First-principles data

Compound & Space group & Method & Bulk modulus [GPa] \\
\hline
Zr$_3$HfC$_3$N & #38 & PET-MAD-S 1.6 (machine-learned potential) & 216 \\
TiZr$_2$Sc$_4$O$_{12}$ & #148 & SevenNet-0+D3(BJ) (machine-learned potential) & 177 \\
TiVN2 & P4/mmm & PET-OMat-S (machine-learned potential) & 282 \\
ordered In$_{0.5}$Ga$_{0.5}$S & #160 & PET-MAD-S 1.6+D3(BJ) (machine-learned potential) & 35 \\